crystal, space group, theory, remark, highest zone-center phonon [cm-1]
Mn4PdAl5, P4/mmm, PET-OMat-S (machine-learned potential), without LO-TO splitting, 337
Ba2HfTaO6, P4/mmm, r2SCAN, without LO-TO splitting, 731
LiZrRhSn, F-43m, PBEsol, without LO-TO splitting, 394
Sr2Cu2SiGe3, Amm2, PET-OMAD-S (machine-learned potential), without LO-TO splitting, 338
TaAu, Cmme, LDA, without LO-TO splitting, 195
Mg3Y4Ga, P4/mmm, PET-OMat-S (machine-learned potential), without LO-TO splitting, 222
WFe2Ni, P4/mmm, PET-OMat-S (machine-learned potential), without LO-TO splitting, 270
MgSn2Sb2, R-3m, PBEsol, without LO-TO splitting, 173
Gd3NiAl3Ge2, P-62m, MACE-MPA-0 (machine-learned potential), without LO-TO splitting, 301
C10H4N2S2, P-1, rVV10, without LO-TO splitting, 3134
C7H3F2N, P21/m, rVV10, without LO-TO splitting, 3159
Ta3CrAl2C2, P3m1, HSE06, without LO-TO splitting, 707
HfMo8, I4/mmm, PBEsol, without LO-TO splitting, 279
Al2PAs, R-3m, GFN1-xTB (tight binding), without LO-TO splitting, 439
IrRh2Fe3Co2, Fmmm, MACE-MPA-0 (machine-learned potential), without LO-TO splitting, 222
Y2PdMn3Ga4, P-4m2, PBEsol, without LO-TO splitting, 282